First-principles data

When CdZnTe2 (R3m) is calculated with rev-vdW-DF2, the E_f is -0.39 eV/atom.
We ran DFT-r2SCAN on NbReSi (Ima2, orthorhombic) and found that its E_f is -0.57 eV/atom.
When Hf2MnIr (R-3m, rhombohedral) is calculated with DFT-r2SCAN, the E_f is -0.56 eV/atom.
When CoRuF6 (R-3, rhombohedral) is calculated with r2SCAN+U, the E_f is -2.14 eV/atom.